Au₂CdPa [Fm3̄m] / r2SCAN meta-GGA / V/N 21 Å^3/atom
Ag₄Ca₃Pb₂ [P6̄m2] / r2SCAN meta-GGA / V/N 25 Å^3/atom